Calculated properties

r2SCAN+rVV10 gives Au(111) on a ScAl<sub>3</sub>N<sub>4</sub>(010) [wurtzite (11-20)] substrate (remark: this method failed a lab check: work of separation) a separation work of 1.36 J/m^2.

r2SCAN+rVV10 predicts that Pm-3m HoRh(111) on R-3m Ba3V2O8(0001) (remark: this method failed a lab check: work of separation) has a separation work of 0.863 J/m^2.

r2SCAN+rVV10 gives CdAs<sub>2</sub>(100) on a hexagonal BN(0001) substrate a separation work of 0.228 J/m^2, a shortest interatomic distance across the interface of 3.22 Å and an interface dipole potential of 1.00 eV.

r2SCAN+rVV10 predicts that Sr<sub>2</sub>Ru<sub>3</sub>O<sub>10</sub>(10-1) on a NiAs(10-11) substrate has a separation work of 1.67 J/m^2, a shortest interatomic distance across the interface of 1.77 Å and a work function of Sr<sub>2</sub>Ru<sub>3</sub>O<sub>10</sub> minus that of NiAs of 0.423 eV.

r2SCAN+rVV10 predicts that Li<sub>2</sub>O(111) on a B<sub>6</sub>O(0001) substrate has a separation work of 0.489 J/m^2, a shortest interatomic distance across the interface of 2.39 Å and an interface dipole potential of -1.62 eV.

r2SCAN+rVV10 predicts that AlInP<sub>2</sub>(100) [zincblende (110)] on a Ca<sub>3</sub>AsN(100) substrate has a separation work of 1.41 J/m^2, a shortest interatomic distance across the interface of 1.84 Å and an interface dipole potential of 3.99 eV.

r2SCAN+rVV10 predicts that Fm-3m Ca(111) on I41/amd Zr9S2(001), fit 3 has a separation work of 1.91 J/m^2, a shortest interatomic distance across the interface of 3.03 Å and a work function of Ca minus that of Zr<sub>9</sub>S<sub>2</sub> of -0.422 eV.

r2SCAN+rVV10 predicts that C2/c Ta2O5(100) on R-3m MgB9N(0001) has a separation work of 1.57 J/m^2, a shortest interatomic distance across the interface of 1.42 Å and an interface dipole potential of 1.00 eV.

r2SCAN+rVV10 predicts that TbVO<sub>4</sub>(100) on a tetragonal ZrO<sub>2</sub>(101) substrate has a separation work of 1.33 J/m^2, a shortest interatomic distance across the interface of 2.11 Å and an interface dipole potential of 0.458 eV.

r2SCAN+rVV10 predicts that AgAlO<sub>2</sub>(10-10) on a CuFeO<sub>2</sub>(01-12) substrate has a separation work of 1.22 J/m^2, a shortest interatomic distance across the interface of 2.03 Å and an interface dipole potential of -0.356 eV.

r2SCAN+rVV10 gives a Pb(111) coating on Ta-terminated TaN(0001) (ε-TaN structure) an ideal work of separation (W<sub>sep</sub>) of 3.05 J/m^2, a W<sub>adh</sub> (upper limit 2 × metal surface energy) of 0.931 J/m^2, a contact angle of 0 deg and an interface spacing of 2.24 Å.

r2SCAN+rVV10 gives Pnma FeB(110) on Pna21 BiInO3(010) (remark: this method failed a lab check: work of separation) a separation work of 2.20 J/m^2.